PBE+D3 predicts that the (010) surface plane of SiGe<sub>2</sub>N<sub>4</sub> in P2<sub>1</sub>/m (7.6 Å film) has a CBM depth below vacuum of 4.88 eV.
DFT-PBEsol gives cesium dihydrogen arsenate in P2<sub>1</sub>/m a highest zone-center phonon frequency of the computed cell of 2623 1/cm.
DFT-PBEsol predicts that LiFeN in P63mc has a min. optical phonon freq. at Γ (imag. as negative) of 61.99 1/cm.
DFT-r2SCAN predicts that a neutral Cs vacancy in CsI in Fm-3m (32-atom cell, Cs-rich) (remark: doubtful: it includes the strain energy of another functional's geometry) has a formation energy of 4.89 eV.
DFT-PBEsol gives the (001) surface plane of titanium dioxide-B (18.8 Å film) an E<sub>surf</sub> of 0.56 J/m². As measured, TiO2 (rutile, P42/mnm) has a mean surface energy of 2.2 J/m² (anhydrous surface).
DFT-PBE predicts that an Al-for-Cd substitution (Al<sub>Cd</sub>) in CdCaO<sub>2</sub> in P4/mmm (under +3.6% of biaxial strain in the (001) plane, 1 in 8) has a lattice parameter a of 3.521 angstrom, a lattice parameter c of 4.615 angstrom, an average distance from the dopant site to its 6 nearest neighbors of 2.048 angstrom and a per-atom volume change ΔV/V<sub>0</sub> of -1.130 %.
DFT-r2SCAN gives a Ge-for-Al substitution (Ge<sub>Al</sub>) (next to 6 Al, 4 Ir and 4 Ni) in Al<sub>3</sub>NiCoIr in P4mm (8.33% Ge) a density of states within about 0.4 eV of the Fermi energy of 0.289 states/eV per atom, a near-E<sub>F</sub> spin polarization of 13.02 %, a net spin magnetization integrated over the cell of 3.245 μ_B and a maximum local spin moment of 0.835 μ_B.
HSEsol gives a sheet of SbAsP2 in P1 (2 layers) (remark: doubtful: the step to a band edge, which was taken from another method's bands, may not hold here) a theoretical smallest direct gap of 0.655 eV.
DFT-PBE gives C substituting for Ge in GeSi5 in P-1 (1 in 4) a theoretical HOMO-LUMO energy gap ΔE<sub>HL</sub> of 0.066 eV.
HSE06@PBE gives the (11-20) surface of Mg3HgSTe3 in P3m1 (4.5 Å film) a CBM depth below vacuum of 2.97 eV.
DFT-r2SCAN predicts that a neutral Co interstitial in Au5CoSn6 in P-3m1 (36-atom cell) has a density of states within about 0.4 eV of the Fermi energy of 0.450 states/eV per atom.
DFT-PBE predicts that the (11-20) surface of CoFe in P-6m2 (8.6 Å film) (remark: doubtful) has a density of states within about 0.2 eV of the Fermi energy of 2.447 states/eV per atom.